Calculated properties

compound & symmetry & case & functional & remark & result \\
\hline
bare TiN(100) surface & - & reaction Ru(EtCp)2 → C14H17Ru* + H* (by C-H scission, on the surface's metal atoms; Ru(EtCp)2 = bis(ethylcyclopentadienyl)ruthenium) at a full inhibitor layer of methanethiol (bound by MeSH → CH3S* + ½ H2; 6.2 per nm²), less one molecule per cell,, A = 1.78 nm² per cell & r²SCAN+rVV10 & not checked against measurements; a higher saddle may lie on the way & transition-state energy (relative to the separated reactants) 2.00 eV; activation barrier (from the adsorbed state) 2.68 eV; shift of the transition-state energy by the inhibitor (inhibited less uninhibited surface, each at its best site) 1.67 eV \\
isolated neutral B–Ba diatomic system & - & lowest-energy electronic solution found, vs. two non-interacting atoms & scalar-relativistic MP2 & not checked against measurements & interaction energy (0.45 Å apart) 820.3 eV; interaction energy (0.5 Å apart) 616.9 eV; interaction energy (0.6 Å apart) 359.6 eV; interaction energy (0.7 Å apart) 221.2 eV; interaction energy (0.8 Å apart) 143.6 eV; interaction energy (0.9 Å apart) 96.07 eV \\
short-circuited capacitor of tetragonal P42/nmc HfO2(100) with Ti-terminated TiN(111) electrodes & - & 8 cation planes thick, clamped to the polar phase's lattice, pseudocubic indices, fourfold axis in the plane along the polar phase's long axis, rock-salt TiN strained to fit the film, abrupt single-domain model & TASK on r²SCAN+rVV10 geometries & not checked against measurements & out-of-plane electric field in the film (magnitude) 0.0 MV/cm \\
β-Si3N4(0001) (NH2: 6.0 nm⁻², NH: 6.0 nm⁻²) & - & band of the Si-H stretch of SiH3 bonded to N (2 modes per cell) at the reacting site after the step N-H* + SiH3(NiPr2) → N-SiH3* + HNiPr2, in-plane cell area of 1.5 nm² & r²SCAN+rVV10 & such values missed their lab check in r2SCAN+rVV10; the product may have lower forms & harmonic wavenumber (intensity-weighted mean) 2189 cm-1; anharmonic wavenumber (Morse estimate) 2112 cm-1; harmonic wavenumber with D in place of H 1575 cm-1 \\
isolated neutral Al–S diatomic system & - & lowest state found, a positive value means S is the positive end of the dipole & scalar-relativistic r²SCAN & - & dipole moment (0.4 Å apart) -0.06 D; dipole moment (0.45 Å apart) -1.41 D; dipole moment (0.5 Å apart) -0.27 D; dipole moment (0.6 Å apart) -0.27 D; dipole moment (0.7 Å apart) -0.09 D; dipole moment (0.8 Å apart) 0.19 D \\
In on Se's site in free-standing monolayer 2H-MoSe2 & - & - & HSE06 hybrid DFT & not checked against measurements & formation energy when neutral (from solid In and solid Se) 2.90 eV \\
La3Al & Pm-3m, No. 221 & - & PBEsol + Boltzmann transport with electron-phonon scattering & the same calculation in r2SCAN missed its lab check; the lattice has imaginary phonons at 295 K in one or more functionals; the mean free path is too short for Boltzmann transport to be reliable; the phonons aren't converged & phonon-limited resistivity at 295 K 98.5 μΩ cm; electron mean free path at 295 K, as ρλ over the phonon-limited resistivity 1.11 nm \\
low-density amorphous InGaZnO4 (5.53 g/cm³) & - & O atom (bonded to 2 In and 2 Ga at 1.87 to 2.55 Å), sample 1, generated by quenching, no defect introduced & r²SCAN with semicore states & such values missed their lab check; a learned potential made the glass; the sign means little, as η is near 1 & quadrupole coupling C_Q of ¹⁷O -2.19 MHz \\
non-polar orthorhombic (Pbcn) Hf0.5Zr0.5O2 with Lu on 6.25% of the cation sites and compensating vacancies on 1.56% of the O sites & - & stress-free, one quasi-random Hf15Zr15Lu2O63 cell & r2SCAN meta-GGA & not checked against measurements & shortest edge of the pseudocubic cell 4.968 Å; middle edge of the pseudocubic cell 5.246 Å; longest edge of the pseudocubic cell 5.725 Å \\
sapphire (Al2O3) & - & Co(Al) center, defect charge -1, spin magnetic moment 3 μ_B & HSE06 (partly with r²SCAN force constants) + T-matrix & not checked against measurements; the defect's scattering is probably a little low; a weak resonance can come from the cell's size; leaves out scattering by the defect's spin or reorientation & resonant phonon-scattering frequency 5.3 THz \\
C2H6 on Si-terminated tetragonal MoSi2(112) & - & - & optB88-vdW//rev-vdW-DF2 & the same calculation in rev-vdW-DF2 missed its lab check & adsorption energy (negative if bound) -0.29 eV; formation energy (against CH4(g) and H2(g)) 0.42 eV \\
isolated F adatom on Cu(110) & - & - & transition-state theory on RPBE with r²SCAN+rVV10's prefactor & the same calculation in r2SCAN+rVV10 missed its lab check on barriers & rate per path of hopping in the easiest direction (25 °C) 3.1e+06 s⁻¹; rate per path of hopping in the easiest direction (100 °C) 5.6e+07 s⁻¹; rate per path of hopping in the easiest direction (250 °C) 1.6e+09 s⁻¹; rate per path of hopping in the easiest direction (400 °C) 1e+10 s⁻¹ \\
TiCl4 adsorbed on bare Au(111) & - & coverage 0.86 per nm², intact & rev-vdW-DF2 & the same calculation in r2SCAN+rVV10 missed its lab check; the real surface's reconstruction is left out & adsorption energy (negative if bound) -0.49 eV \\
amorphous oxide with a metal composition of In:Ga:Zn = 1:3:2 & - & nearest metal to an H on metal at an O vacancy holding two H (charge 0) & r²SCAN ΔSCF & not checked against measurements; a learned potential made the glass; some sites aren't minima in HSE06; some sites include a lasting rearrangement of the glass & core-level Ga 2p binding-energy shift (relative to its element's mean in the defect-free film, mean over 8 sites where that is Ga) 0.07 eV; core-level Ga 2p binding-energy shift (relative to its element's mean in the defect-free film, lowest of 8 sites where that is Ga) -0.38 eV; core-level Ga 2p binding-energy shift (relative to its element's mean in the defect-free film, highest of 8 sites where that is Ga) 0.54 eV; scatter (1σ) of the core-level Ga 2p binding-energy shift (over 8 sites where that is Ga) 0.33 eV \\
reaction of adsorbed H2 with adsorbed I to give adsorbed HI and adsorbed H on the Si-terminated (110) surface of Mo3Si & - & - & RPBE//rev-vdW-DF2 & not checked against measurements & reaction energy (each species adsorbed separately) 1.19 eV \\
elementary step Al(C2H5)3* + TiCl4* → Al(C2H5)3Cl* + TiCl3* on the Al-terminated (110) surface of γ-TiAl & - & - & harmonic transition-state theory on r²SCAN+rVV10//rev-vdW-DF2 & the same calculation in rev-vdW-DF2 missed its lab check on barriers; the slab's lower magnetic state isn't used & log10 of the forward rate constant in s⁻¹ (200 °C, per site at unit coverages) -0.1; log10 of the forward rate constant in s⁻¹ (300 °C, per site at unit coverages) 2.4; log10 of the forward rate constant in s⁻¹ (400 °C, per site at unit coverages) 4.1 \\